DFT results

Compound  Space group  Theory  Result  lab value
Mg$_{5}$P$_{2}$ON$_{6}$  Cmc2$_{1}$, No. 36  r²SCAN+rVV10  density ρ 3.11 g/cm^3; cohesive energy 4.83 eV atom⁻¹  -
Mg$_{4}$CdO$_{5}$  I4/m, No. 87  DFT-r2SCAN  density ρ 4.73 g/cm^3; ΔE vs. competing phases 69 meV per atom; cohesive energy 4.77 eV atom⁻¹  -
MgSe  P63/mmc  DFT-r2SCAN  density ρ 4.20 g/cm^3; ΔE vs. competing phases 16 meV per atom; cohesive energy 3.58 eV atom⁻¹  MgSe (cubic): density = 4.2 g/cm³; MgSe (phase not stated): cohesive energy = 662 kJ/mol (heats of formation)
Ag$_{2}$In$_{2}$SiS$_{6}$  Cc, No. 9  r²SCAN+rVV10  density ρ 4.46 g/cm^3; ΔE vs. competing phases -15 meV per atom; cohesive energy 3.79 eV atom⁻¹  density = 4.443 g/cm³ (monoclinic, calculated from X-ray cell)
Ni$_{2}$Pt$_{2}$H  R$\bar{3}$m, No. 166  DFT-r2SCAN  density ρ 15.41 g/cm^3; ΔE vs. competing phases 85 meV per atom; cohesive energy 4.62 eV atom⁻¹; density of states at the Fermi level 0.94 per eV per atom  -
SrCu$_{2}$ThS$_{4}$  P2/m, No. 10  DFT-r2SCAN  density ρ 5.05 g/cm^3; ΔE vs. competing phases 52 meV per atom; cohesive energy 4.95 eV atom⁻¹  -
Mg3AsN  Cmcm  DFT-r2SCAN  density ρ 3.48 g/cm^3; ΔE vs. competing phases 196 meV per atom; cohesive energy 3.26 eV atom⁻¹; density of states at the Fermi level 0.18 per eV per atom  -
SrLaInSeS$_{3}$  Pmc2$_{1}$, No. 26  r²SCAN+rVV10  density ρ 4.79 g/cm^3; ΔE vs. competing phases 47 meV per atom; cohesive energy 4.82 eV atom⁻¹  -
TiTaSi$_{4}$  F222, No. 22  DFT-r2SCAN  density ρ 6.64 g/cm^3; ΔE vs. competing phases 14 meV per atom; density of states at the Fermi level 0.23 per eV per atom  -
Pt$_{3}$Ag$_{2}$  Cmcm, No. 63  DFT-r2SCAN  density ρ 16.64 g/cm^3; ΔE vs. competing phases 50 meV per atom; cohesive energy 4.57 eV atom⁻¹; density of states at the Fermi level 0.57 per eV per atom  -
NbGaGe  Fdd2, No. 43  DFT-r2SCAN  density ρ 8.00 g/cm^3; ΔE vs. competing phases 26 meV per atom; cohesive energy 4.72 eV atom⁻¹; density of states at the Fermi level 0.30 per eV per atom  -
Nb$_{3}$C$_{2}$  R$\bar{3}$c, No. 167  DFT-r2SCAN  density ρ 7.72 g/cm^3; ΔE vs. competing phases 40 meV per atom; cohesive energy 7.50 eV atom⁻¹; density of states at the Fermi level 0.55 per eV per atom  -
BaZrSn  P4/nmm, No. 129  r²SCAN+rVV10  density ρ 5.81 g/cm^3; ΔE vs. competing phases 158 meV per atom; cohesive energy 4.42 eV atom⁻¹; density of states at the Fermi level 0.83 per eV per atom  -
CuBe$_{3}$AlO$_{5}$  P3m1, No. 156  DFT-r2SCAN  density ρ 4.10 g/cm^3; ΔE vs. competing phases 5 meV per atom; cohesive energy 6.01 eV atom⁻¹  -
PdIn  Pm$\bar{3}$m, No. 221  DFT-r2SCAN  density ρ 10.53 g/cm^3; ΔE vs. competing phases 6 meV per atom; cohesive energy 3.82 eV atom⁻¹; density of states at the Fermi level 0.31 per eV per atom  -
Hf$_{2}$Ge$_{2}$AsTe  P4mm, No. 99  DFT-r2SCAN  density ρ 9.83 g/cm^3; ΔE vs. competing phases 50 meV per atom; cohesive energy 4.98 eV atom⁻¹; density of states at the Fermi level 0.27 per eV per atom  -